Simulation summary

## Fe–Nb–B amorphous alloy (71 at.% Fe, 17 at.% Nb and 12 at.% B)
r2SCAN meta-GGA results
remark: a learned potential made the glass
density: 7.748 g/cm3
mean coordination number (MCN): 12.3
average bond distance: 2.590 Å
energy of formation ΔEf: 0.0837 eV atom⁻¹